| crystal | symmetry | method | result |
|---|---|---|---|
| monoclinic Zr6N5 | C2/m, #12 | r2SCAN | interband ε2 at 3 eV 6.1; interband ε2 at 5 eV 4.3 |
| rhombohedral Fe4Ru8Ga3Ge | R-3m, #166 | r2SCAN | shear elastic modulus 121 GPa; Young's modulus 310 GPa; lateral contraction ratio ν 0.28; density 10.3 g cm⁻³; inverse volume compressibility 239 GPa; universal anisotropy 0.28 |
| Er2O2S | P-3m1 | r2SCAN | average volume per atom 16 Å³ per atom |
| tetragonal Sr2Rh4ZnAs3 | P-4m2, #115 | r2SCAN | Sr 4d partial density of states at the Fermi level per eV per Sr atom 0.43; Rh 4d partial density of states at the Fermi level per eV per Rh atom 0.60; Zn 3d partial density of states at the Fermi level per eV per Zn atom 0.014; As 4s partial density of states at the Fermi level per eV per As atom 0.037; As 4p partial density of states at the Fermi level per eV per As atom 0.49 |